formula & symmetry & system & functional & remark & result & experiment \\
\hline
HfZrC & P3m1 & - & HSE & - & calculated band gap 0.0 eV & - \\
beta-cobalt & - & (111) facet, 8.0 Å thick film & MVS & - & work function 5.1 eV & Co (fcc, Fm-3m): work function = 5 eV \\
stannite-type CuMn$_{2}$InSe$_{4}$ & - & - & N12 & - & largest spin moment on one atom 4.005 μB & - \\
Ta$_{2}$WMo$_{6}$ & - & slab cut parallel to the (100) plane, thickness ≈ 12 Å, indices referred to the ordered cell & HSE & - & calculated band gap 0.0 eV & - \\
PbCdSn$_{2}$Te$_{4}$ & C2/m & (010) facet, 4.4 Å thick film & HSE & - & calculated band gap 1.5 eV & - \\
Ir2Ni3Cu3Al8 & P4mm & Ag substituting for Cu (next to 8 Al, 1 Cu and 5 Ir), 1 in 6 & r²SCAN+SOC & - & density of states within about 0.4 eV of the Fermi level 0.332 states/eV per atom & - \\
zincblende beryllium polonide & F$\bar{4}$3m & - & r²SCAN & - & mean electron effective mass 0.35 electron masses & - \\
Cd$_{3}$Se$_{2}$Te & Imm2 & (100) facet, 13.2 Å thick film & GGA-PBEsol & - & calculated band gap 1.1 eV & - \\
Na$_{2}$LaBiTe$_{4}$ & P2/m & Zr on the La site, on 1 of 4 sublattice sites & GGA-PBEsol & doubtful: the moment doesn't fit the electron count, so bands are partly filled on this k-mesh & calculated widest gap near the Fermi level 1.345 eV; calculated gap between filled and empty levels 0.000 eV & - \\
Pt$_{5}$In & Cmmm & - & r²SCAN & - & formation energy -0.3 eV per atom & - \\
TaCoCuAl & P4mm & - & GGA-PBEsol & without LO-TO splitting & highest zone-center phonon frequency 326 cm⁻¹ & - \\
wurtzite lithium bromide & - & (10$\bar{1}$0) facet, 14.3 Å thick film & HSE & - & electron affinity 1.8 eV & - \\